Simulation summary

Compound, System, Functional, Remark, Quadrupole interaction constant C_Q of the ⁷¹Ga nucleus [MHz]
a-InGaZnO4, "Ga atom (bonded to 4 O at 1.83 to 1.90 Å), melt-quench model no. 7, without defects", HSE06 on r2SCAN geometries, such values missed their lab check; a learned potential made the glass, -15.2